First-principles data

Task: estimate the r²SCAN ΔSCF result for Si incorporated on the B sublattice next to C incorporated on the B sublattice (Si$_{\mathrm{B}}$–C$_{\mathrm{B}}$) in cubic boron nitride (charge 0, atom: Si with 4 N at 1.69 to 1.77 Å and 1 C at 1.87 Å, part of the defect) (remark: such values missed their lab check; the frozen core may make Si's shifts 10 to 20% too large).
Answer: Si 2p core-level shift with respect to Si_B in the +1 charge state -1.44 eV, initial-state term of ΔE$_{B}$(Si 2p) (reference: Si on the B site, defect charge +1) -1.23 eV and final-state relaxation contribution to the Si 2p BE shift (reference: Si on the B sublattice at charge +1) -0.21 eV

Task: estimate the PBEsol ΔSCF on HSE06 geometries result for a Si atom (bonded to 4 Si at 2.41 to 2.54 Å; 0.8 Å from the defect's centre; 4.0 Å into the Si from the interface) at a Si vacancy (charge -1; spin moment 1 μB; 4.6 Å into the Si from the interface) in a stack of HfO$_{2}$/Si(001) (remark: atoms' shifts narrowly missed their lab check; one small model of the interface; the mean of any spin-split line; atoms move off their sites; the frozen core made Si's shifts 12% too large in test molecules).
Answer: ΔBE (Si 2p, same atom, with defect minus without) 0.37 eV

Task: estimate the PBEsol ΔSCF on HSE06 geometries result for a Si atom (bonded to 2 O at 1.62 to 1.66 Å and 2 Si at 2.37 to 2.42 Å; 3.8 Å from the defect's centre; 2.1 Å into the Si from the interface) at a Si vacancy (charge -1; spin moment 1 μB; 2.1 Å into the Si from the interface) in a stack of SiO2 on Si(001) under 1.5% biaxial tension (remark: atoms' shifts narrowly missed their lab check; one small model of the interface; the mean of any spin-split line; atoms move off their sites; the frozen core made Si's shifts 12% too large in test molecules).
Answer: ΔBE (Si 2p, same atom, with defect minus without) 0.47 eV

Q: What does r²SCAN ΔSCF on HSE06 geometries give for a Si atom (bonded to 1 O at 1.59 Å and 3 Si at 2.35 to 2.36 Å; bonded to the added O; 0.9 Å into the Si from the interface) at a Si dangling bond (backed by three Si, a model of the Pb1 centre) with added O (charge -1; 0.2 Å into the Si from the interface) in a stack of Si$_{4}$O$_{5}$N$_{2}$/Si(001) (remark: atoms' shifts narrowly missed their lab check; one small model of the interface; the frozen core made Si's shifts 12% too large in test molecules)?
A: The Si 2p BE shift (zero at the mean line inside defect-free Si) is 0.04 eV.

Q: What does PBEsol ΔSCF on HSE06 geometries give for a Si atom (bonded to 4 C at 1.84 to 1.88 Å; bonded to the added C; 5.8 Å into the 4H-SiC from the interface at the Si face (0001) of 4H-SiC) at interstitial C (charge +1; spin moment 1 μB; 6.8 Å into the 4H-SiC from the interface at the Si face (0001) of 4H-SiC) in a stack of SiO2 on the polar faces of 4H-SiC (remark: atoms' shifts narrowly missed their lab check; one small model of the interface; the mean of any spin-split line; the frozen core made Si's shifts 12% too large in test molecules)?
A: The ΔBE (Si 2p, same atom, with defect minus without) is 0.43 eV.

Q: What does HSE06 ΔSCF give for a Si atom (bonded to 2 O at 1.70 to 1.72 Å and 2 Si at 2.34 to 2.36 Å; 4.4 Å from the defect's centre; 0.6 Å into the Si from the interface) at interstitial H (charge +1; 1.5 Å into the amorphous Al2O3 from the interface) in a stack of Al$_{2}$O$_{3}$/Si(001) (remark: atoms' shifts narrowly missed their lab check; one small model of the interface; the frozen core made Si's shifts 12% too large in test molecules)?
A: The Si 2p BE shift (zero at the mean line inside defect-free Si) is 2.53 eV.

Task: estimate the HSE06 ΔSCF result for a Si atom (bonded to 3 O at 1.62 to 1.66 Å and 1 Si at 2.36 Å; 1.6 Å from the defect's centre; 2.9 Å into the amorphous SiO2 from the interface) at an O vacancy (charge 0; 2.0 Å into the amorphous SiO2 from the interface) in a stack of monoclinic HfO2(001) on amorphous SiO2 (remark: atoms' shifts narrowly missed their lab check; one small model of the interface; the frozen core made Si's shifts 12% too large in test molecules).
Answer: ΔBE (Si 2p, same atom, with defect minus without) -1.08 eV

Task: estimate the PBEsol ΔSCF on HSE06 geometries result for a Si atom (bonded to 3 O at 1.65 to 1.68 Å and 1 Si at 2.38 Å; 1.3 Å from the defect's centre; 1.5 Å into the amorphous SiO2 from the interface) at an O vacancy (charge -1; spin moment 1 μB; 0.4 Å into the amorphous SiO2 from the interface) in a stack of SiO$_{2}$/Si$_{3}$N$_{4}$ stack (remark: atoms' shifts narrowly missed their lab check; one small model of the interface; the mean of any spin-split line; the carrier is trapped on other atoms nearby; the frozen core made Si's shifts 12% too large in test molecules; includes this model's interface dipole).
Answer: Si 2p XPS peak shift toward higher binding energy from the average position inside the amorphous Si$_{3}$N$_{4}$ before the defect is introduced 0.32 eV

Task: estimate the PBEsol ΔSCF on HSE06 geometries result for a Si atom (bonded to 1 H at 1.49 Å, 2 O at 1.63 Å and 1 Si at 2.44 Å; bonded to the added H; 0.5 Å into the amorphous SiO2 from the Si/SiO2 interface at the channel's upper face) at interstitial H (charge 0; spin moment 1 μB; 1.4 Å into the amorphous SiO2 from the Si/SiO2 interface at the channel's upper face) in a stack of Si(001)/SiO$_{2}$/HfO$_{2}$ stack (remark: atoms' shifts narrowly missed their lab check; one small model of the interface; the mean of any spin-split line; the frozen core made Si's shifts 12% too large in test molecules; includes this model's interface dipole).
Answer: Si 2p BE shift (zero at the mean line inside defect-free Si) 1.88 eV

Task: estimate the PBEsol ΔSCF on HSE06 geometries result for a Si atom (bonded to 3 Si at 2.38 to 2.41 Å; 0.0 Å from the defect's centre; 0.5 Å into the Si0.75Ge0.25 from the interface) at a Si dangling bond (backed by three Si) (charge -1; 0.5 Å into the Si0.75Ge0.25 from the interface) in a stack of Si$_{0.75}$Ge$_{0.25}$(001)/SiO$_{2}$ heterostructure with the Si$_{0.75}$Ge$_{0.25}$ epitaxially strained to Si (remark: atoms' shifts narrowly missed their lab check; one small model of the interface; the alloy is an ordered stand-in; the frozen core made Si's shifts 12% too large in test molecules).
Answer: Si 2p binding energy shift referenced to the average in the interior of defect-free Si$_{0.75}$Ge$_{0.25}$ -1.17 eV, silicon 2p chemical shift excluding final-state screening, referred to the average photoemission line inside the Si$_{0.75}$Ge$_{0.25}$ without the defect -1.08 eV and Si 2p CLS, final-state term (zero at the mean line inside defect-free Si$_{0.75}$Ge$_{0.25}$) -0.09 eV

Task: estimate the r²SCAN ΔSCF on HSE06 geometries result for a Si atom (bonded to 3 O at 1.62 to 1.65 Å and 1 Ga at 2.49 Å; 2.9 Å from the defect's centre; 1.7 Å into the amorphous SiO2 from the interface at the Ga face (0001) of GaN) at an O vacancy with added H (charge -1; 0.9 Å into the amorphous SiO2 from the interface at the Ga face (0001) of GaN) in a stack of GaN with SiO$_{2}$ films on its polar faces (remark: atoms' shifts narrowly missed their lab check; one small model of the interface; atoms move off their sites; the frozen core made Si's shifts 12% too large in test molecules).
Answer: ΔBE (Si 2p, same atom, with defect minus without) -1.34 eV

Q: What does HSE06 ΔSCF on r²SCAN geometries give for Ti incorporated on the Si sublattice next to a Si-on-N antisite (Ti$_{\mathrm{Si}}$–Si$_{\mathrm{N}}$) in β-silicon nitride (space group P6$_{3}$/m, no. 176) (charge +1, on the N site with 3 Si at 1.73 Å, atom: Si with 1 N at 2.02 Å, 2 Si at 2.21 Å and 1 Ti at 2.43 Å, part of the defect) (remark: such values missed their lab check; the frozen core may make Si's shifts 10 to 20% too large)?
A: The binding-energy shift of the Si 2p photoemission peak from its position in the defect-free material is -2.23 eV.

Task: estimate the r²SCAN ΔSCF on HSE06 geometries result for a Si atom (bonded to 2 Si at 2.36 to 2.37 Å and 1 Ge at 2.56 Å; 2.0 Å from the defect's centre; 0.8 Å into the Si from the interface) at a Ge vacancy (charge 0; 0.7 Å into the Si0.5Ge0.5 from the interface) in a stack of pseudomorphic Si0.5Ge0.5 on Si(001) (remark: atoms' shifts narrowly missed their lab check; one small model of the interface; includes a wider rearrangement of the stack; atoms move off their sites; the frozen core made Si's shifts 12% too large in test molecules).
Answer: ΔBE (Si 2p, same atom, with defect minus without) -0.11 eV

Task: estimate the r²SCAN ΔSCF on HSE06 geometries result for a Si atom (bonded to 3 O at 1.63 to 1.64 Å and 1 Si at 2.33 Å; 1.3 Å from the defect's centre; 5.2 Å into the amorphous SiO2 from the interface) at an O vacancy (charge 0; 5.8 Å into the amorphous SiO2 from the interface) in a stack of o-Hf$_{0.5}$Zr$_{0.5}$O$_{2}$(100)/a-SiO$_{2}$ heterostructure (remark: atoms' shifts narrowly missed their lab check; one small model of the interface; the alloy is an ordered stand-in; the frozen core made Si's shifts 12% too large in test molecules).
Answer: ΔBE (Si 2p, same atom, with defect minus without) -0.71 eV

Q: What does r²SCAN ΔSCF on HSE06 geometries give for a Si atom (bonded to 3 Si at 2.36 to 2.50 Å; 2.1 Å from the defect's centre; 8.2 Å into the Si from the other interface) at a Si vacancy (charge 0; 9.3 Å into the Si from the interface) in a stack of Si$_{3}$N$_{4}$/Si(001) (remark: atoms' shifts narrowly missed their lab check; one small model of the interface; the frozen core made Si's shifts 12% too large in test molecules)?
A: The Si 2p BE shift (zero at the mean line inside defect-free Si) is -0.03 eV.

Task: estimate the r²SCAN ΔSCF on HSE06 geometries result for a Si atom (bonded to 3 N at 1.73 to 1.77 Å and 1 Si at 2.64 Å; 1.3 Å from the defect's centre; 3.3 Å into the amorphous Si3N4 from the interface at the N face (000-1) of Al0.25Ga0.75N) at an N vacancy (charge -1; 4.0 Å into the amorphous Si3N4 from the interface at the N face (000-1) of Al0.25Ga0.75N) in a stack of Al$_{0.25}$Ga$_{0.75}$N with Si$_{3}$N$_{4}$ films on its polar faces (remark: atoms' shifts narrowly missed their lab check; one small model of the interface; a bond of the stack has broken; the frozen core made Si's shifts 12% too large in test molecules).
Answer: ΔBE (Si 2p, same atom, with defect minus without) -0.66 eV

Task: estimate the HSE06 ΔSCF result for a Si atom (bonded to 4 N at 1.66 to 1.76 Å; 3.4 Å from the defect's centre; 3.3 Å into the amorphous Si3N4 from the interface at the N face (000-1) of GaN) at an N vacancy (charge -1; 4.0 Å into the amorphous Si3N4 from the interface at the N face (000-1) of GaN) in a stack of GaN with Si$_{3}$N$_{4}$ films on its polar faces (remark: atoms' shifts narrowly missed their lab check; one small model of the interface; a bond of the stack has broken; the frozen core made Si's shifts 12% too large in test molecules).
Answer: Si 2p XPS peak shift toward higher binding energy from the average position inside the amorphous Si$_{3}$N$_{4}$ before the defect is introduced -0.99 eV

Q: What does HSE06 ΔSCF give for a Si atom (bonded to 4 Si at 2.35 to 2.37 Å; 2.9 Å from the defect's centre; 7.6 Å into the Si0.75Ge0.25 from the interface) at interstitial H (charge -1; 7.7 Å into the Si0.75Ge0.25 from the interface) in a stack of strained Si pseudomorphic on Si$_{0.75}$Ge$_{0.25}$(001) (remark: atoms' shifts narrowly missed their lab check; one small model of the interface; the frozen core made Si's shifts 12% too large in test molecules)?
A: The ΔBE (Si 2p, same atom, with defect minus without) is -0.29 eV.

Q: What does PBEsol ΔSCF on r²SCAN geometries give for Ga incorporated on the Si sublattice next to B incorporated on the C sublattice (Ga$_{\mathrm{Si}}$–B$_{\mathrm{C}}$) in 4H-silicon carbide (space group P6$_{3}$mc, no. 186) (4H polytype, charge 0, on the C site with 4 Si at 1.89 Å and the Si site with 4 C at 1.89 to 1.90 Å, atom: Si with 3 C at 1.87 to 1.91 Å and 1 B at 1.92 Å, 1.9 Å from the defect) (remark: such values missed their lab check; the frozen core may make Si's shifts 10 to 20% too large)?
A: The Si 2p binding energy shift with respect to the corresponding site in the pristine bulk is -0.57 eV and the Si 2p XPS chemical shift vs. the mean of all silicon sites in the defect-free crystal is -0.59 eV.

Q: What does r²SCAN ΔSCF give for Si incorporated on the Ga sublattice next to O incorporated on the P sublattice (Si$_{\mathrm{Ga}}$–O$_{\mathrm{P}}$) in gallium(III) phosphide (charge 0, atom: Si with 1 O at 1.62 Å and 3 P at 2.26 to 2.37 Å, part of the defect) (remark: such values missed their lab check; one k-point can split like atoms by about 0.3 eV; the frozen core may make Si's shifts 10 to 20% too large)?
A: The Si 2p core-level shift with respect to Si_Ga in the +1 charge state is -0.12 eV, the initial-state term of ΔE$_{B}$(Si 2p) (reference: Si on the Ga site, defect charge +1) is -0.39 eV and the final-state relaxation contribution to the Si 2p BE shift (reference: Si on the Ga sublattice at charge +1) is 0.27 eV.

Q: What does HSE06 ΔSCF give for a Si atom (bonded to 4 O at 1.58 to 1.81 Å; 2.4 Å from the defect's centre; 4.5 Å into the amorphous SiO2 from the interface) at an O vacancy (charge +2; 2.9 Å into the amorphous SiO2 from the interface) in a stack of amorphous Al2O3 on amorphous SiO2 (remark: atoms' shifts narrowly missed their lab check; one small model of the interface; the frozen core made Si's shifts 12% too large in test molecules)?
A: The ΔBE (Si 2p, same atom, with defect minus without) is 2.78 eV.

Q: What does r²SCAN ΔSCF on HSE06 geometries give for a Si atom (bonded to 1 O at 1.64 Å, 1 P at 2.33 Å and 2 Si at 2.33 to 2.35 Å; bonded to the added P; 0.7 Å into the Si0.75Ge0.25 from the Si0.75Ge0.25/SiO2 interface at the channel's lower face) at a Si dangling bond (backed by two Ge and one Si) with P in place of the Si (charge 0; 0.5 Å into the Si0.75Ge0.25 from the Si0.75Ge0.25/SiO2 interface at the channel's lower face) in a stack of Si$_{0.75}$Ge$_{0.25}$(001) channel strained to Si with HfO$_{2}$/SiO$_{2}$ as gate dielectric (remark: atoms' shifts narrowly missed their lab check; one small model of the interface; the alloy is an ordered stand-in; the frozen core made Si's shifts 12% too large in test molecules)?
A: The ΔBE (Si 2p, same atom, with defect minus without) is 0.17 eV.

Q: What does r²SCAN ΔSCF give for Au on Si's site in zinc-blende SiGe (space group F-43m) (an ordered alloy, charge -1, atom: Si with 4 Ge at 2.35 to 2.40 Å, 4.0 Å from the defect) (remark: such values missed their lab check; the ground state's spin is unsure; one k-point can split like atoms by about 0.3 eV; the frozen core may make Si's shifts 10 to 20% too large)?
A: The binding-energy shift of the Si 2p photoemission peak from its position in the defect-free material is -0.43 eV, the Si 2p initial-state CLS vs. defect-free bulk is -0.42 eV and the final-state contribution to the Si 2p core-level shift relative to the perfect crystal is -0.01 eV.

Task: estimate the HSE06 ΔSCF result for a Si atom (bonded to 1 H at 1.63 Å, 3 Ge at 2.36 to 2.53 Å and 1 Si at 2.37 Å; bonded to the added H; 6.2 Å into the Si0.5Ge0.5 from the Si0.5Ge0.5/SiO2 interface at the channel's upper face) at interstitial H (charge -1; 7.2 Å into the Si0.5Ge0.5 from the Si0.5Ge0.5/SiO2 interface at the channel's upper face) in a stack of HfO2/SiO2 on Si0.5Ge0.5(001) strained to Si (remark: atoms' shifts narrowly missed their lab check; one small model of the interface; the alloy is an ordered stand-in; the frozen core made Si's shifts 12% too large in test molecules).
Answer: ΔBE (Si 2p, same atom, with defect minus without) -0.40 eV

Q: What does PBEsol ΔSCF on r²SCAN geometries give for Si incorporated on the Al sublattice next to Si incorporated on the Al sublattice (Si$_{\mathrm{Al}}$–Si$_{\mathrm{Al}}$) in aluminum arsenide (charge 0, atom: Si with 3 As at 2.40 Å and 3 Al at 2.94 to 2.96 Å, part of the defect) (remark: such values missed their lab check; one k-point can split like atoms by about 0.3 eV; the frozen core may make Si's shifts 10 to 20% too large)?
A: The Si 2p core-level shift with respect to Si_Al in the +1 charge state is -1.45 eV.

Q: What does PBEsol ΔSCF on HSE06 geometries give for a Si atom (bonded to 3 O at 1.63 to 1.65 Å and 1 Si at 2.47 Å; 1.4 Å from the defect's centre; 5.9 Å into the amorphous SiO2 from the other interface) at an O vacancy (charge 0; 5.6 Å into the amorphous SiO2 from the interface) in a stack of Si$_{0.5}$Ge$_{0.5}$(001)/SiO$_{2}$ heterostructure with the Si$_{0.5}$Ge$_{0.5}$ epitaxially strained to Si (remark: atoms' shifts narrowly missed their lab check; one small model of the interface; the alloy is an ordered stand-in; a final state kept from drawing electrons into an empty level; the frozen core made Si's shifts 12% too large in test molecules; includes this model's interface dipole)?
A: The Si 2p binding energy shift referenced to the average in the interior of defect-free Si$_{0.5}$Ge$_{0.5}$ is 3.34 eV, the silicon 2p chemical shift excluding final-state screening, referred to the average photoemission line inside the Si$_{0.5}$Ge$_{0.5}$ without the defect is 1.41 eV and the Si 2p CLS, final-state term (zero at the mean line inside defect-free Si$_{0.5}$Ge$_{0.5}$) is 1.93 eV.

Task: estimate the LAK ΔSCF on r²SCAN geometries result for a Si atom (bonded to 3 O at 1.65 to 1.70 Å and 2 W at 2.61 to 3.08 Å; 1.1 Å from the defect's centre; 2.4 Å into the amorphous SiO2 from the electrode's outer plane) at an O vacancy (1.7 Å into the amorphous SiO2 from the electrode's outer plane) in a stack of amorphous SiO$_{2}$ layer between (110)-oriented tungsten electrodes with an additional 1.8 oxygen atoms per square nanometre (remark: atoms' shifts narrowly missed their lab check; one small model of the interface; the stack has a lower, rebuilt form; the frozen core made Si's shifts 12% too large in test molecules).
Answer: ΔBE (Si 2p, same atom, with defect minus without) -1.35 eV

Q: What does HSE06 ΔSCF give for a Si atom (bonded to 1 O at 1.60 Å, 2 N at 1.72 to 1.76 Å and 1 Si at 2.59 Å; 1.4 Å from the defect's centre; 1.6 Å into the amorphous Si2N2O from the interface) at an O vacancy (charge 0; 2.8 Å into the amorphous Si2N2O from the interface) in a stack of Si$_{2}$N$_{2}$O/Si(001) (remark: atoms' shifts narrowly missed their lab check; one small model of the interface; the frozen core made Si's shifts 12% too large in test molecules; includes this model's interface dipole)?
A: The Si 2p BE shift (zero at the mean line inside defect-free Si) is 2.43 eV.

Q: What does HSE06 ΔSCF on r²SCAN geometries give for Ge on Zr's site next to Si on Zr's site in monoclinic ZrO2 (space group P21/c) (charge 0, atom: Si with 4 O at 1.65 to 1.71 Å, part of the defect) (remark: such values missed their lab check; the frozen core may make Si's shifts 10 to 20% too large)?
A: The Si 2p core-level shift with respect to Si_Zr in the 0 charge state is -0.22 eV.

Task: estimate the HSE06 ΔSCF on r²SCAN geometries result for a Sb substitutional next to a Pt substitutional (Sb$_{\mathrm{Si}}$–Pt$_{\mathrm{Si}}$) in silicon (charge +1, atom: Si with 1 Pt at 2.34 Å and 3 Si at 2.35 to 2.38 Å, 2.3 Å from the defect) (remark: such values missed their lab check; one k-point can split like atoms by about 0.3 eV; the frozen core may make Si's shifts 10 to 20% too large).
Answer: binding-energy shift of the Si 2p photoemission peak from its position in the defect-free material 0.58 eV

Task: estimate the PBEsol ΔSCF on HSE06 geometries result for a Si atom (bonded to 4 O at 1.58 to 1.77 Å; 3.1 Å from the defect's centre; 5.5 Å into the amorphous SiO2 from the interface) at an O vacancy with added H (charge +3; 4.6 Å into the amorphous SiO2 from the interface) in a stack of amorphous SiO2 on amorphous InGaZnO4 (model 2) (remark: atoms' shifts narrowly missed their lab check; one small model of the interface; includes a wider rearrangement of the stack; atoms move off their sites; the passivant doesn't stay bonded at the defect; a final state kept from drawing electrons into an empty level; the frozen core made Si's shifts 12% too large in test molecules).
Answer: ΔBE (Si 2p, same atom, with defect minus without) 2.33 eV, initial-state term of ΔE$_{B}$(Si 2p) relative to the same atom in the defect-free model 2.50 eV and core-hole screening contribution to the Si 2p shift with respect to the same atom in the absence of the defect -0.17 eV

Task: estimate the LAK ΔSCF on r²SCAN geometries result for a Si atom (bonded to 3 O at 1.65 to 1.67 Å and 1 N at 1.65 Å; bonded to the added N; 5.4 Å into the amorphous SiO2 from the electrode's outer plane) at N on O's site (4.4 Å into the amorphous SiO2 from the electrode's outer plane) in a stack of amorphous SiO$_{2}$ layer between (0001)-oriented ruthenium electrodes with an additional 1.1 oxygen atoms per square nanometre (remark: atoms' shifts narrowly missed their lab check; one small model of the interface; the frozen core made Si's shifts 12% too large in test molecules).
Answer: ΔBE (Si 2p, same atom, with defect minus without) -2.77 eV